Formula & System & Functional & Remark & Result \\
\hline
Si$_{36}$N$_{22}$C$_{28}$H$_{54}$ model of a-SiCN:H at 39 at% H & reaction Si-H + HF → Si-F + H2 of one molecule with one Si-H bond, at one 1.5 Å bond picked for a low transition state, with the attacked Si bonded to 1 H, 2 N and 1 C, and the leaving H to 1 Si, at the transition state & r²SCAN+rVV10 & the glass is a bond-switching model; the highest of 2 saddles & QTAIM charge of the attacked Si center 2.85 e; atoms-in-molecules (AIM) net charge of the leaving hydrogen -0.10 e; atoms-in-molecules (AIM) net charge of the molecule's fluorine -0.82 e; net atomic charge of the transferred H from Bader analysis 0.08 e \\
organosilicate glass (SiCOH) with two methyl groups to three Si (modelled as Si27C18O45H54) & reaction Si-CH3 + HBr → Si-Br + CH4 of one molecule with one Si-CH3 bond, at one 1.83 Å bond picked for a low transition state, with the attacked Si bonded to 3 O and 1 C, and the leaving C to 3 H and 1 Si at angles of 110°, 110° and 113° to the bond, in the product & r²SCAN+rVV10 & the glass is a bond-switching model & QTAIM charge of the attacked Si center 3.16 e; atoms-in-molecules (AIM) net charge of the molecule's bromine -0.70 e \\
amorphous SiC:H dielectric whose H atomic fraction is 42% (represented by Si$_{40}$C$_{44}$H$_{60}$) & reaction Si-Si + HCl → Si-Cl + H-Si of one molecule with one Si-Si bond, at one 2.39 Å bond picked as typical, with the attacked Si bonded to 1 H, 2 C and 1 Si, and the leaving Si to 2 C and 2 Si at angles of 95°, 115° and 130° to the bond, at the transition state & r²SCAN+rVV10 & the glass is a bond-switching model; the highest of 2 saddles & QTAIM charge of the attacked Si center 2.41 e; atoms-in-molecules (AIM) net charge of the leaving silicon 1.42 e; atoms-in-molecules (AIM) net charge of the molecule's chlorine -0.55 e; net atomic charge of the transferred H from Bader analysis -0.23 e \\
Si$_{46}$N$_{32}$C$_{26}$H$_{28}$ model of a-SiCN:H at 21 at% H & reaction Si-H + H2O → Si-OH + H2 of one molecule with one Si-H bond, at one 1.48 Å bond picked as typical, with the attacked Si bonded to 1 H, 1 N and 2 C, and the leaving H to 1 Si, before the molecule comes & r²SCAN+rVV10 & the glass is a bond-switching model & QTAIM charge of the attacked Si center 2.78 e; atoms-in-molecules (AIM) net charge of the leaving hydrogen -0.66 e \\
bridged organosilica glass (SiCOH) with 25% CH$_2$ and 75% O bridges (simulated as Si$_{32}$C$_{16}$O$_{48}$H$_{32}$) & reaction Si-O + H2O → Si-OH + H-O of one molecule with one Si-O bond, at one 1.63 Å bond picked for a low transition state, with the attacked Si bonded to 3 O and 1 C, and the leaving O to 2 Si at an angle of 138° to the bond, before the molecule comes & r²SCAN+rVV10 & the glass is a bond-switching model & QTAIM charge of the attacked Si center 3.14 e; atoms-in-molecules (AIM) net charge of the leaving oxygen -1.64 e \\
a-SiOC (9 at.% C, H-free, Si$_{42}$C$_{10}$O$_{64}$ supercell) & reaction Si-C + NH3 → Si-NH2 + H-C of one molecule with one Si-C bond, at one 1.89 Å bond picked as typical, with the attacked Si bonded to 2 O and 2 C, and the leaving C to 4 Si at angles of 84°, 103° and 112° to the bond, with the molecule beside it, before it reacts & r²SCAN+rVV10 & the glass is a bond-switching model; other bonds change too & QTAIM charge of the attacked Si center 3.01 e; atoms-in-molecules (AIM) net charge of the leaving carbon -2.69 e; atoms-in-molecules (AIM) net charge of the molecule's nitrogen -1.33 e; net atomic charge of the transferred H from Bader analysis 0.44 e \\
a-SiO$_2$ with OH:Si = 1:6 (Si$_{36}$O$_{75}$H$_6$ cell) & reaction Si-OH + HCl → Si-Cl + H2O of one molecule with one Si-OH bond, at one 1.62 Å bond picked as typical, with the attacked Si bonded to 4 O, and the leaving O to 1 H and 1 Si at an angle of 114° to the bond, at the transition state & r²SCAN+rVV10 & the glass is a bond-switching model; the highest of 2 saddles & QTAIM charge of the attacked Si center 3.16 e; atoms-in-molecules (AIM) net charge of the leaving oxygen -1.28 e; atoms-in-molecules (AIM) net charge of the molecule's chlorine -0.74 e; net atomic charge of the transferred H from Bader analysis 0.62 e \\
Si$_{40}$O$_{40}$N$_{18}$C$_{10}$H$_{14}$ model of amorphous SiOCN with 11 at.% hydrogen & reaction Si-N + H2O → Si-OH + H-N of one molecule with one Si-N bond, at one 1.73 Å bond picked for a low transition state, with the attacked Si bonded to 2 O, 1 N and 1 C, and the leaving N to 3 Si at angles of 107° and 135° to the bond, in the product & r²SCAN+rVV10 & the glass is a bond-switching model; the attacked bond doesn't fully break & QTAIM charge of the attacked Si center 3.11 e; atoms-in-molecules (AIM) net charge of the leaving nitrogen -1.99 e; atoms-in-molecules (AIM) net charge of the molecule's oxygen -1.40 e; net atomic charge of the transferred H from Bader analysis 0.45 e \\